Calculated properties

Y₂MgS₃ (space group P3̄m1) / DFT-LDA / volume per atom: 19.0 Å³/atom
MoNb₂Ti (space group F4̄3m) / r²SCAN / volume per atom: 16.9 Å³/atom
ZnO (space group I4cm), biaxially strained by -4.5% in the (110) plane / r²SCAN / elastic strain energy: 40.74 meV per atom / half-trace of the in-plane stress tensor (compression negative): -10.86 GPa
Ti2Pd3 (space group C2/m) / HSE (remark: doubtful: it relaxed to a cell whose proportions differ from the given one's by over 8%) / formation energy per atom: -0.68 eV atom⁻¹
Mo₈NbTa (space group Cmmm), biaxially strained by +1% in the (001) plane / GGA-PBEsol (remark: without LO-TO splitting) / highest optical phonon frequency at Γ: 263 cm-1
PdPtLu₂ (space group Fm3̄m) / r²SCAN / formation energy per atom: -1.17 eV atom⁻¹
Sn₃Ge₅ (space group Amm2) / HSE / theoretical E_gap: 0.00 eV
NiV₃Ta₂ (space group R3̄m) / mBEEF (remark: doubtful: it includes the strain energy of another functional's geometry) / formation energy per atom: -0.13 eV atom⁻¹
InAlZr₈ (space group P4/m) / HSE / B0: 95 GPa
Ru₂BaBP (space group I4mm) / vdW-DF / theoretical E_gap: 0.00 eV
TiScMg (space group P4/nmm) / r²SCAN / density: 3.068 g cm⁻³ / mean NN distance: 3.010 Å / a: 3.138 Å / lattice constant c: 12.88 Å / mean bond length between the Ti site and its 12 nearest neighbours: 3.017 Å
CoMnCaP₂ (space group I4̄m2) / HSE / volume per atom: 14.2 Å³/atom